{"formula": "amorphous MgSiO3", "case": "one Ne atom, at one cell's bottleneck, in a ring of 3 Mg, 3 Si and 6 O atoms, centred 1.63 Å from the nearest atom of the undisturbed glass, closest contact Ne to O 2.33 Å", "xc": "PBE0-D3(BJ) on r²SCAN+rVV10 geometries", "remark": "not checked against measurements; a learned potential made the glass; bonds of the glass change", "permeation activation energy EP (maximum along the most favorable pathway through the glass, measured from the free gas) [eV]": 1.72, "energy barrier for diffusion along the easiest path through the glass (highest point minus lowest-energy site) [eV]": 1.50}
{"formula": "amorphous Sc2O3", "case": "one H2 molecule, at one cell's bottleneck, in a ring of 4 Sc and 4 O atoms, centred 1.6 Å from the nearest atom of the undisturbed glass, closest contact H to O 1.69 Å", "xc": "r²SCAN+rVV10", "remark": "not checked against measurements; a learned potential made the glass; for the intact gas, which may also react with the glass; the top is approximate, as no saddle converged", "permeation activation energy EP (maximum along the most favorable pathway through the glass, measured from the free gas) [eV]": 1.48, "energy barrier for diffusion along the easiest path through the glass (highest point minus lowest-energy site) [eV]": 1.07, "ΔE_ZPE for the barrier to permeation [eV]": 0.20}
{"formula": "amorphous La2Si2O7", "case": "one H2 molecule, at one cell's bottleneck, in a ring of 2 La, 4 Si and 6 O atoms, centred 1.79 Å from the nearest atom of the undisturbed glass, closest contact H to O 2.05 Å", "xc": "PBE0-D3(BJ) on r²SCAN+rVV10 geometries", "remark": "not checked against measurements; a learned potential made the glass; bonds of the glass change", "permeation activation energy EP (maximum along the most favorable pathway through the glass, measured from the free gas) [eV]": 0.70, "energy barrier for diffusion along the easiest path through the glass (highest point minus lowest-energy site) [eV]": 0.81}
{"formula": "amorphous Al₂SiO₅ network", "case": "one Ne atom, at one cell's bottleneck, in a ring of 3 Al, 3 Si and 6 O atoms, centred 1.65 Å from the nearest atom of the undisturbed glass, closest contact Ne to O 2.29 Å", "xc": "r²SCAN+rVV10", "remark": "not checked against measurements; a learned potential made the glass; bonds of the glass change", "permeation activation energy EP (maximum along the most favorable pathway through the glass, measured from the free gas) [eV]": 1.00, "energy barrier for diffusion along the easiest path through the glass (highest point minus lowest-energy site) [eV]": 1.15, "ΔE_ZPE for the barrier to permeation [eV]": 0.04}
{"formula": "amorphous GeS₂ network", "case": "one Kr atom, at one cell's bottleneck, centred 1.94 Å from the nearest atom of the undisturbed glass, closest contact Kr to S 3.22 Å", "xc": "PBE0-D3(BJ) on r²SCAN+rVV10 geometries", "remark": "not checked against measurements; a learned potential made the glass", "permeation activation energy EP (maximum along the most favorable pathway through the glass, measured from the free gas) [eV]": 0.94, "energy barrier for diffusion along the easiest path through the glass (highest point minus lowest-energy site) [eV]": 1.10}
{"formula": "a-SiO_x with x = 1.5 (simulation cell: Si₄₄O₆₆)", "case": "one triplet O2 molecule, at one cell's bottleneck, in a ring of 10 Si and 9 O atoms, centred 2.49 Å from the nearest atom of the undisturbed glass, closest contact O to O 2.65 Å", "xc": "rev-vdW-DF2 on r²SCAN+rVV10 geometries", "remark": "not checked against measurements; the glass is a bond-switching model; the search can miss sites where the gas takes an electron or reacts", "permeation activation energy EP (maximum along the most favorable pathway through the glass, measured from the free gas) [eV]": 0.09, "energy barrier for diffusion along the easiest path through the glass (highest point minus lowest-energy site) [eV]": 0.34}
{"formula": "amorphous Y₂O₃ network", "case": "one He atom, at one cell's bottleneck, in a ring of 3 Y and 3 O atoms, centred 1.93 Å from the nearest atom of the undisturbed glass, closest contact He to O 2.12 Å", "xc": "PBE0-D3(BJ) on r²SCAN+rVV10 geometries", "remark": "not checked against measurements; a learned potential made the glass", "permeation activation energy EP (maximum along the most favorable pathway through the glass, measured from the free gas) [eV]": 1.37, "energy barrier for diffusion along the easiest path through the glass (highest point minus lowest-energy site) [eV]": 1.15}
{"formula": "hydrogenated a-SiCN containing 21 atom % H (Si₄₆N₃₂C₂₆H₂₈ supercell)", "case": "one Xe atom, at one cell's bottleneck, in a ring of 10 Si, 6 C and 4 N atoms, centred 1.83 Å from the nearest atom of the undisturbed glass, closest contact Xe to H 2.49 Å", "xc": "r²SCAN on r²SCAN+rVV10 geometries", "remark": "not checked against measurements; the glass is a bond-switching model", "permeation activation energy EP (maximum along the most favorable pathway through the glass, measured from the free gas) [eV]": 2.05}
{"formula": "amorphous GeSe", "case": "one He atom", "xc": "r²SCAN on r²SCAN+rVV10 geometries", "remark": "not checked against measurements; a learned potential made the glass", "median Ea for permeation (highest transition state on the easiest route through the glass vs. the free gas, n = 5 cells) [eV]": 0.69, "5-cell median of the bottleneck energy on the easiest diffusion path through the glass, relative to the most stable site [eV]": 0.58}
{"formula": "amorphous GeO₂ network", "case": "one HF molecule, at one cell's bottleneck, centred 3.02 Å from the nearest atom of the undisturbed glass, closest contact H to O 2.35 Å", "xc": "r²SCAN on r²SCAN+rVV10 geometries", "remark": "not checked against measurements; a learned potential made the glass; a lower path may be missing", "permeation activation energy EP (maximum along the most favorable pathway through the glass, measured from the free gas) [eV]": -0.18, "energy barrier for diffusion along the easiest path through the glass (highest point minus lowest-energy site) [eV]": 0.39}
{"formula": "amorphous GeSe2", "case": "one HCl molecule, at one cell's bottleneck, centred 2.49 Å from the nearest atom of the undisturbed glass, closest contact H to Se 2.13 Å", "xc": "rev-vdW-DF2 on r²SCAN+rVV10 geometries", "remark": "not checked against measurements; a learned potential made the glass; one of the path's saddles is unconfirmed, so the barrier may be too low", "permeation activation energy EP (maximum along the most favorable pathway through the glass, measured from the free gas) [eV]": 0.50, "energy barrier for diffusion along the easiest path through the glass (highest point minus lowest-energy site) [eV]": 0.98}
{"formula": "amorphous Nb₂O₅ network", "case": "one N2 molecule, at one cell's bottleneck, in a ring of 6 Nb and 6 O atoms, centred 2.14 Å from the nearest atom of the undisturbed glass, closest contact N to O 2.55 Å", "xc": "rev-vdW-DF2 on r²SCAN+rVV10 geometries", "remark": "not checked against measurements; a learned potential made the glass; bonds of the glass change", "permeation activation energy EP (maximum along the most favorable pathway through the glass, measured from the free gas) [eV]": 0.89, "energy barrier for diffusion along the easiest path through the glass (highest point minus lowest-energy site) [eV]": 1.21}